compound & space group & system & method & remark & ²⁹Si isotropic hyperfine coupling constant [MHz] & anisotropic part b of the silicon-29 hyperfine interaction (where A∥ = a + 2b) [MHz] \\
\hline
4H-SiC & P63mc & F on C's site next to a vacancy of Si, 4H polytype, charge +2, spin 3/2, on the hexagonal site of Si and the quasi-cubic site of C, about Cs symmetry, nucleus: Si with 4 C at 1.85 to 1.90 Å, 1.85 Å from the atom with the most spin, mean of 2 alike, the lower in isotropic coupling's size of 2 such & PBEsol on HSE06 geometries & a state with opposed spins is lower; not HSE06's ground state; the isotropic part lacks core polarization & 8.46 & 0.04 \\
quartz (SiO₂) & P3₂21 & V_Si–Hᵢ pair, charge +1, spin 1, about C1 symmetry, nucleus: Si with 4 O at 1.57 to 1.80 Å, part of the defect, 3.48 Å from the atom with the most spin & HSE & the isotropic part lacks core polarization & 0.11 & -0.44 \\
beta-Si₃N₄ & - & Ta_Si defect, charge 0, spin 1/2, about Cs symmetry, nucleus: Si with 4 N at 1.69 to 1.77 Å, 2.97 Å from the atom with the most spin & PBEsol on HSE06 geometries & the isotropic part lacks core polarization & -48.4 & -1.16 \\
Si & - & Au_Si–Oᵢ pair, charge 0, spin 1/2, about Cs symmetry, nucleus: Si with 4 Si at 2.35 to 2.36 Å, 2.36 Å from the atom with the most spin, mean of 2 alike & HSE & the isotropic part lacks core polarization & -16.2 & -4.24 \\